Calculated properties

| compound | space group | case | functional | remark | computed band gap E$_{g}$ [eV] |
|---|---|---|---|---|---|
| monoclinic ZrSnS$_{4}$ | C2/m, No. 12 | free-standing 2D crystal, 2L | rev-vdW-DF2 | - | 1.24 |
| tetragonal AgZnVO$_{4}$ | I$\bar{4}$, No. 82 | (100) slab, film thickness 5.1 Å | HSE06 | - | 3.91 |
| monoclinic Sr$_{3}$Cd$_{2}$P$_{4}$ | C2/m, No. 12 | (010) slab, film thickness 6.4 Å | HSEsol | doubtful: the gap is so narrow that the bands may be crossed or inverted | 0.10 |
| tetragonal LaIrSbO | P4/nmm, No. 129 | (100) slab, film thickness 6.3 Å | HSE06 | - | 0.00 |